When hexagonal LuAuGe in P63mc, hexagonal is calculated with DFT-PBEsol (remark: doubtful), the density of states within about 0.2 eV of the Fermi level is 0.148 states/eV per atom.
When orthorhombic Nb2MoRu3Si3 in Amm2, orthorhombic is calculated with DFT-PBEsol, the density of states within about 0.2 eV of the Fermi level is 0.721 states/eV per atom.
We ran PW91 on monoclinic CoPdSi2 in P21, monoclinic (under uniaxial strain of -1.2% in the [100] direction) and found that its density of states within about 0.2 eV of the Fermi level is 0.421 states/eV per atom.
We ran DFT (LDA) on orthorhombic In2Al2N3P in Pmm2, orthorhombic (ε_biax = +1.5% in the (001) plane) and found that its density of states within about 0.2 eV of the Fermi level is 0.069 states/eV per atom.
When trigonal TaCoRe in P3m1, trigonal is calculated with SCAN, the density of states within about 0.2 eV of the Fermi level is 0.704 states/eV per atom, the mean Fermi velocity is 4.455 10⁵ m/s, the spin polarisation near the Fermi level is -37.04 % and the largest spin moment on one atom is 1.982 μB.
When orthorhombic VWC in Pmn21, orthorhombic (uniaxial ε_[100] = +1.6%, ε⊥ = 0) is calculated with DFT-PBE, the density of states within about 0.2 eV of the Fermi level is 0.544 states/eV per atom, the energy relative to the unstrained cell is 4.204 meV/atom and the uniaxial stress, positive in tension is 7.373 GPa.
We ran DFT (LDA) on orthorhombic ScVH2 in Pmmm, orthorhombic and found that its density of states within about 0.2 eV of the Fermi level is 0.570 states/eV per atom and its mean Fermi velocity is 2.541 10⁵ m/s.
We ran DFT-PBEsol on hexagonal Cd in P6/mmm, hexagonal and found that its density of states within about 0.2 eV of the Fermi level is 0.389 states/eV per atom.
When monoclinic TaCrP8 in C2, monoclinic (ε_biax = +1% in the (001) plane) is calculated with RPBE, the density of states within about 0.2 eV of the Fermi level is 0.259 states/eV per atom.
When rhombohedral IrV3O6 in R3m, rhombohedral (ε_biax = +3% in the (0001) plane) is calculated with DFT-PBE, the density of states within about 0.2 eV of the Fermi level is 0.676 states/eV per atom, the energy relative to the unstrained cell is 21.59 meV/atom and the mean in-plane stress, positive in tension is 5.846 GPa.
We ran DFT (r2SCAN) on trigonal CoAgCu in P3m1, trigonal (remark: not the ground state) and found that its density of states within about 0.2 eV of the Fermi level is 0.590 states/eV per atom, its mean Fermi velocity is 4.943 10⁵ m/s, its spin polarisation near the Fermi level is -55.14 % and its largest spin moment on one atom is 2.001 μB.
We ran WC on monoclinic AgInCuSn in Pm, monoclinic and found that its density of states within about 0.2 eV of the Fermi level is 0.350 states/eV per atom.
We ran DFT-PBE on PtCu2 in C2/m (+2% biaxial strain in the (001) plane) and found that its density of states within about 0.2 eV of the Fermi level is 0.441 states/eV per atom, its energy relative to the unstrained cell is 7.533 meV/atom and its mean in-plane stress, positive in tension is 4.690 GPa.
We ran DFT (r2SCAN) on Cs3Rb in Fm-3m (+1% biaxial strain in the (111) plane) and found that its density of states within about 0.2 eV of the Fermi level is 0.992 states/eV per atom and its mean Fermi velocity is 4.738 10⁵ m/s.
When trigonal CoIr2 in P-3m1, trigonal (+3% biaxial (0001) strain at constant perpendicular cell length) is calculated with DFT (LDA), the density of states within about 0.2 eV of the Fermi level is 1.208 states/eV per atom, the mean Fermi velocity is 4.257 10⁵ m/s, the spin polarisation near the Fermi level is -17.47 % and the largest spin moment on one atom is 1.427 μB.
We ran rev-vdW-DF2 on TaMoSe4 in P2/m (at 1.5 GPa) and found that its density of states within about 0.2 eV of the Fermi level is 0.534 states/eV per atom.
We ran DFT-PBEsol on orthorhombic La2Au3Sb in Pmm2, orthorhombic (+1% biaxial (001) strain at constant perpendicular cell length) and found that its density of states within about 0.2 eV of the Fermi level is 0.540 states/eV per atom.
When trigonal ZrMoN2 in P-3m1, trigonal is calculated with DFT-PBEsol (remark: doubtful), the density of states within about 0.2 eV of the Fermi level is 0.322 states/eV per atom and the mean Fermi velocity is 3.482 10⁵ m/s.
We ran r2SCAN+rVV10 on orthorhombic Fe2RhCo in Cmmm, orthorhombic and found that its density of states within about 0.2 eV of the Fermi level is 0.646 states/eV per atom, its spin polarisation near the Fermi level is -62.81 % and its largest spin moment on one atom is 3.164 μB.
When monoclinic Ir2Pt2GeSi3 in Pm, monoclinic (uniaxial ε_[100] = +3%, ε⊥ = 0) is calculated with vdW-DF, the density of states within about 0.2 eV of the Fermi level is 0.200 states/eV per atom.
We ran TPSS on tetragonal TiPdGe in P4/nmm, tetragonal (in the MoPdGe lattice) and found that its density of states within about 0.2 eV of the Fermi level is 0.802 states/eV per atom.
We ran DFT (LDA) on trigonal In2HfZrSi2 in P-3m1, trigonal (at p = 8 GPa) and found that its density of states within about 0.2 eV of the Fermi level is 0.663 states/eV per atom.
When trigonal GeSi4C4Sn in P3m1, trigonal (ε_biax = -2% in the (10-10) plane) is calculated with DFT (LDA), the density of states within about 0.2 eV of the Fermi level is 0.087 states/eV per atom.
We ran rev-vdW-DF2 on NiCu2Al in Cmmm (+1.5% biaxial strain in the (010) plane) and found that its density of states within about 0.2 eV of the Fermi level is 0.521 states/eV per atom and its mean Fermi velocity is 4.716 10⁵ m/s.
We ran PW91 on trigonal TaSiC2 in P3m1, trigonal and found that its density of states within about 0.2 eV of the Fermi level is 0.286 states/eV per atom.
When rhombohedral Pb2Pd3Ga in R-3m, rhombohedral is calculated with DFT-PBEsol, the density of states within about 0.2 eV of the Fermi level is 0.604 states/eV per atom.
When Cr3Si-type Ta3Si is calculated with DFT (r2SCAN), the density of states within about 0.2 eV of the Fermi level is 1.011 states/eV per atom.
We ran WC on rhombohedral PbSnGe2 in R3m, rhombohedral and found that its density of states within about 0.2 eV of the Fermi level is 0.137 states/eV per atom.
We ran DFT (r2SCAN) on tetragonal ZnGeS2 in P4mm, tetragonal and found that its density of states within about 0.2 eV of the Fermi level is 0.113 states/eV per atom.
We ran DFT-PBEsol on tetragonal Sr2NbSnO6 in P4/mmm, tetragonal and found that its density of states within about 0.2 eV of the Fermi level is 0.406 states/eV per atom.
We ran RPBE on hexagonal Sc2AlP3 in P-6m2, hexagonal and found that its density of states within about 0.2 eV of the Fermi level is 0.179 states/eV per atom.
When monoclinic Li4NiPdAs4 in C2/m, monoclinic (ε_biax = -0.5% in the (001) plane) is calculated with DFT-PBE, the density of states within about 0.2 eV of the Fermi level is 0.192 states/eV per atom.